Relaxed structures from a DFT study of C on N's site next to a vacancy of N in BN (F-43m)

They can include metastable forms, forms that only their symmetry keeps from distorting, and reference structures, such as a clean host or a free molecule. Many lattices were held, and may come from another functional. Learned potentials proposed many of the starting structures, and made any amorphous part.

A supercell with the defect (48 B, 1 C and 46 N atoms), relaxed in r2SCAN:
95
Lattice="7.2196 -3.6098 3.6098 7.2196 -1.8049 -5.4147 0 9.0245 -1.8049" pbc="T T T"
N 6.32 6.315 -6.314
B 7.217 -1.805 -5.409
B 7.218 1.805 -5.415
B 9.028 3.607 -5.413
B 7.223 5.414 -5.415
B 5.415 7.218 -5.409
N 8.123 -0.901 -4.512
N 6.317 0.904 -4.508
N 9.93 0.903 -4.512
N 8.12 2.705 -4.508
N 11.74 2.697 -4.498
N 6.322 4.51 -4.514
N 9.916 4.511 -4.496
N 4.516 6.314 -4.507
B 9.028 -1.805 -3.617
B 7.22 -0.001 -3.608
B 10.831 0 -3.612
B 5.408 1.801 -3.616
B 9.023 1.805 -3.608
B 12.634 1.806 -3.602
B 7.216 3.61 -3.613
B 10.815 3.617 -3.596
B 5.42 5.41 -3.606
B 9.029 5.417 -3.617
B 3.612 7.219 -3.602
N 8.128 -2.708 -2.711
N 11.733 -2.695 -2.695
N 6.32 -0.904 -2.706
N 9.929 -0.901 -2.709
N 13.54 -0.898 -2.709
N 4.513 0.907 -2.71
N 8.122 0.904 -2.705
N 11.735 0.901 -2.705
N 6.318 2.713 -2.7
N 9.923 2.706 -2.699
N 4.528 4.497 -2.707
N 8.112 4.509 -2.698
N 2.698 6.315 -2.72
N 6.335 6.303 -2.711
B 5.379 3.566 -1.854
B 7.262 5.452 -1.859
B 12.626 -3.597 -1.795
B 7.228 -1.806 -1.812
B 10.832 -1.803 -1.808
B 5.411 -0.001 -1.804
B 9.026 0 -1.806
B 12.636 0 -1.806
B 3.603 1.802 -1.812
B 7.216 1.803 -1.803
B 10.831 1.805 -1.799
B 1.8 3.608 -1.798
B 9.021 3.612 -1.8
B 3.613 5.414 -1.795
B 1.815 7.214 -1.804
N 11.73 -4.51 -0.897
N 9.925 -2.707 -0.902
N 4.517 -0.892 -0.916
N 8.126 -0.903 -0.903
N 11.733 -0.903 -0.903
N 2.706 0.905 -0.907
N 6.319 0.905 -0.903
N 9.929 0.905 -0.9
N 0.897 2.7 -0.903
N 4.529 2.724 -0.902
N 8.108 2.716 -0.905
N 2.695 4.497 -0.9
N 9.924 4.513 -0.903
N 0.906 6.318 -0.904
C 4.532 6.3 -0.913
B 10.825 -3.609 0.003
B 5.416 -1.808 0.008
B 9.024 -1.802 -0.008
B 3.612 -0.006 -0.005
B 7.221 0.002 0.005
B 10.832 -0.007 -0.002
B 1.803 1.806 -0.001
B 5.416 1.805 -0.002
B 9.03 1.805 0.007
B 3.606 3.619 -0.001
B 7.252 3.575 0.023
B 3.62 7.212 -0.002
B 5.321 5.505 0.1
N 8.103 -2.724 0.902
N 2.699 -0.895 0.894
N 6.332 -0.889 0.902
N 9.925 -0.907 0.903
N 4.515 0.905 0.899
N 8.126 0.906 0.902
N 6.316 2.722 0.889
N 8.106 4.515 0.886
B 9.019 -3.612 1.801
B 7.205 -1.804 1.803
B 5.416 -0.002 1.803
B 7.228 1.804 1.807
N 6.322 -2.717 2.719

A supercell with the defect (48 B, 1 C and 46 N atoms), relaxed in HSE06:
95
Lattice="7.2196 -3.6098 3.6098 7.2196 -1.8049 -5.4147 0 9.0245 -1.8049" pbc="T T T"
N 6.32 6.316 -6.314
B 7.217 -1.805 -5.409
B 7.218 1.805 -5.416
B 9.028 3.607 -5.413
B 7.223 5.414 -5.415
B 5.415 7.218 -5.409
N 8.123 -0.901 -4.512
N 6.317 0.904 -4.508
N 9.93 0.903 -4.513
N 8.12 2.706 -4.509
N 11.739 2.697 -4.498
N 6.321 4.51 -4.514
N 9.916 4.511 -4.497
N 4.516 6.314 -4.508
B 9.028 -1.804 -3.617
B 7.219 0 -3.609
B 10.831 0 -3.612
B 5.409 1.802 -3.616
B 9.023 1.805 -3.609
B 12.634 1.805 -3.602
B 7.216 3.61 -3.613
B 10.816 3.617 -3.597
B 5.42 5.41 -3.606
B 9.029 5.416 -3.617
B 3.612 7.219 -3.602
N 8.128 -2.708 -2.711
N 11.733 -2.695 -2.695
N 6.32 -0.904 -2.707
N 9.929 -0.901 -2.709
N 13.539 -0.898 -2.709
N 4.513 0.907 -2.71
N 8.122 0.904 -2.705
N 11.735 0.901 -2.705
N 6.318 2.713 -2.701
N 9.923 2.706 -2.7
N 4.527 4.497 -2.708
N 8.112 4.509 -2.698
N 2.698 6.315 -2.72
N 6.335 6.304 -2.712
B 5.377 3.565 -1.855
B 7.264 5.453 -1.861
B 12.626 -3.597 -1.795
B 7.228 -1.806 -1.812
B 10.832 -1.803 -1.807
B 5.411 0 -1.804
B 9.026 0 -1.806
B 12.636 0 -1.806
B 3.604 1.802 -1.811
B 7.216 1.803 -1.803
B 10.831 1.805 -1.8
B 1.8 3.608 -1.799
B 9.022 3.612 -1.8
B 3.611 5.412 -1.797
B 1.815 7.215 -1.804
N 11.73 -4.511 -0.897
N 9.925 -2.707 -0.901
N 4.518 -0.892 -0.916
N 8.125 -0.902 -0.904
N 11.733 -0.903 -0.903
N 2.706 0.905 -0.907
N 6.319 0.905 -0.903
N 9.929 0.904 -0.9
N 0.897 2.7 -0.903
N 4.528 2.723 -0.902
N 8.109 2.716 -0.905
N 2.695 4.497 -0.901
N 9.924 4.513 -0.903
N 0.906 6.318 -0.904
C 4.532 6.3 -0.914
B 10.825 -3.609 0.003
B 5.418 -1.805 0.005
B 9.023 -1.802 -0.007
B 3.612 -0.006 -0.004
B 7.221 0.003 0.005
B 10.832 -0.007 -0.002
B 1.803 1.806 -0.001
B 5.416 1.805 -0.002
B 9.029 1.805 0.006
B 3.606 3.62 -0.001
B 7.254 3.574 0.024
B 3.617 7.214 0
B 5.321 5.505 0.104
N 8.104 -2.723 0.902
N 2.699 -0.895 0.895
N 6.332 -0.889 0.901
N 9.925 -0.906 0.903
N 4.515 0.905 0.899
N 8.126 0.906 0.902
N 6.316 2.721 0.89
N 8.106 4.515 0.887
B 9.02 -3.612 1.801
B 7.205 -1.804 1.803
B 5.416 -0.002 1.803
B 7.227 1.804 1.807
N 6.323 -2.716 2.72

A supercell with the defect (48 B, 1 C and 46 N atoms), relaxed in PBEsol:
95
Lattice="7.2196 -3.6098 3.6098 7.2196 -1.8049 -5.4147 0 9.0245 -1.8049" pbc="T T T"
N 6.32 6.316 -6.313
B 7.218 -1.805 -5.408
B 7.218 1.805 -5.416
B 9.028 3.607 -5.414
B 7.223 5.414 -5.415
B 5.414 7.218 -5.41
N 8.123 -0.901 -4.511
N 6.317 0.904 -4.508
N 9.93 0.903 -4.512
N 8.12 2.706 -4.509
N 11.74 2.695 -4.499
N 6.321 4.51 -4.514
N 9.917 4.511 -4.497
N 4.516 6.315 -4.508
B 9.028 -1.805 -3.616
B 7.22 0 -3.609
B 10.83 0 -3.612
B 5.409 1.803 -3.615
B 9.023 1.805 -3.609
B 12.634 1.805 -3.601
B 7.216 3.61 -3.613
B 10.817 3.617 -3.599
B 5.419 5.411 -3.606
B 9.028 5.416 -3.616
B 3.612 7.22 -3.603
N 8.128 -2.708 -2.711
N 11.733 -2.696 -2.696
N 6.32 -0.904 -2.706
N 9.929 -0.901 -2.708
N 13.539 -0.898 -2.71
N 4.513 0.908 -2.71
N 8.122 0.904 -2.705
N 11.735 0.901 -2.705
N 6.319 2.715 -2.699
N 9.923 2.706 -2.7
N 4.527 4.499 -2.707
N 8.111 4.508 -2.697
N 2.698 6.315 -2.72
N 6.333 6.304 -2.711
B 5.381 3.571 -1.851
B 7.259 5.45 -1.857
B 12.626 -3.598 -1.796
B 7.228 -1.806 -1.811
B 10.832 -1.803 -1.807
B 5.411 0 -1.805
B 9.026 0 -1.805
B 12.635 0 -1.805
B 3.605 1.803 -1.81
B 7.215 1.803 -1.803
B 10.831 1.805 -1.8
B 1.799 3.608 -1.799
B 9.022 3.612 -1.8
B 3.609 5.413 -1.798
B 1.814 7.215 -1.805
N 11.731 -4.511 -0.897
N 9.925 -2.708 -0.901
N 4.518 -0.892 -0.916
N 8.125 -0.903 -0.903
N 11.733 -0.903 -0.902
N 2.707 0.905 -0.906
N 6.319 0.905 -0.903
N 9.928 0.905 -0.9
N 0.897 2.701 -0.903
N 4.529 2.725 -0.901
N 8.107 2.717 -0.905
N 2.695 4.497 -0.901
N 9.925 4.513 -0.903
N 0.906 6.318 -0.905
C 4.533 6.299 -0.916
B 10.826 -3.609 0.002
B 5.418 -1.804 0.004
B 9.022 -1.803 -0.006
B 3.612 -0.007 -0.004
B 7.221 0.003 0.004
B 10.831 -0.007 -0.001
B 1.803 1.806 -0.001
B 5.416 1.805 -0.002
B 9.028 1.806 0.005
B 3.606 3.619 -0.001
B 7.251 3.576 0.024
B 3.618 7.212 -0.001
B 5.328 5.498 0.095
N 8.103 -2.724 0.903
N 2.7 -0.896 0.895
N 6.332 -0.889 0.901
N 9.924 -0.906 0.903
N 4.515 0.905 0.899
N 8.125 0.907 0.901
N 6.315 2.722 0.89
N 8.106 4.516 0.886
B 9.02 -3.611 1.802
B 7.205 -1.804 1.803
B 5.416 -0.003 1.803
B 7.227 1.805 1.807
N 6.324 -2.717 2.719

A supercell with the defect (48 B, 1 C and 46 N atoms), relaxed in RPBE:
95
Lattice="7.2196 -3.6098 3.6098 7.2196 -1.8049 -5.4147 0 9.0245 -1.8049" pbc="T T T"
N 6.32 6.315 -6.314
B 7.218 -1.805 -5.409
B 7.218 1.805 -5.416
B 9.028 3.607 -5.414
B 7.223 5.413 -5.415
B 5.415 7.218 -5.409
N 8.123 -0.902 -4.512
N 6.317 0.904 -4.508
N 9.93 0.903 -4.513
N 8.12 2.706 -4.509
N 11.741 2.695 -4.5
N 6.321 4.51 -4.514
N 9.916 4.511 -4.497
N 4.516 6.315 -4.507
B 9.028 -1.805 -3.616
B 7.22 -0.001 -3.608
B 10.831 0 -3.612
B 5.409 1.803 -3.614
B 9.023 1.805 -3.609
B 12.634 1.805 -3.602
B 3.613 3.603 -3.61
B 7.216 3.61 -3.613
B 10.818 3.617 -3.599
B 5.419 5.411 -3.606
B 9.027 5.416 -3.615
B 3.612 7.22 -3.602
N 8.128 -2.708 -2.71
N 11.733 -2.697 -2.696
N 6.32 -0.905 -2.706
N 9.929 -0.901 -2.708
N 13.539 -0.897 -2.71
N 4.514 0.908 -2.709
N 8.123 0.904 -2.705
N 11.735 0.901 -2.705
N 6.319 2.716 -2.698
N 9.924 2.706 -2.7
N 4.528 4.5 -2.705
N 8.11 4.508 -2.696
N 2.698 6.315 -2.72
N 6.332 6.302 -2.709
B 7.253 5.444 -1.851
B 12.626 -3.599 -1.797
B 7.228 -1.808 -1.81
B 10.832 -1.803 -1.807
B 5.412 0 -1.804
B 9.026 0 -1.805
B 12.635 0 -1.806
B 3.606 1.804 -1.81
B 7.216 1.803 -1.803
B 10.831 1.805 -1.8
B 1.799 3.608 -1.799
B 5.388 3.577 -1.845
B 9.022 3.612 -1.8
B 3.611 5.414 -1.797
B 1.814 7.215 -1.806
N 11.731 -4.511 -0.897
N 9.924 -2.708 -0.901
N 4.518 -0.893 -0.915
N 8.125 -0.903 -0.903
N 11.733 -0.902 -0.902
N 2.707 0.905 -0.906
N 6.319 0.905 -0.903
N 9.929 0.905 -0.899
N 0.897 2.701 -0.903
N 4.53 2.726 -0.901
N 8.106 2.718 -0.906
N 2.695 4.498 -0.901
N 9.925 4.513 -0.903
N 0.905 6.318 -0.905
C 4.533 6.298 -0.916
B 10.826 -3.609 0.003
B 5.416 -1.806 0.006
B 9.022 -1.804 -0.006
B 3.612 -0.007 -0.005
B 7.22 0.003 0.004
B 1.803 1.806 -0.001
B 5.416 1.806 -0.002
B 9.028 1.807 0.006
B 3.607 3.62 -0.001
B 7.245 3.583 0.016
B 3.62 7.21 -0.002
B 5.329 5.497 0.092
N 8.101 -2.726 0.904
N 2.7 -0.897 0.895
N 6.331 -0.89 0.901
N 9.924 -0.906 0.903
N 4.515 0.905 0.899
N 8.125 0.907 0.901
N 6.315 2.724 0.888
N 8.104 4.517 0.884
B 9.02 -3.611 1.801
B 7.204 -1.804 1.803
B 5.416 -0.003 1.803
B 7.227 1.806 1.805
N 6.324 -2.718 2.717
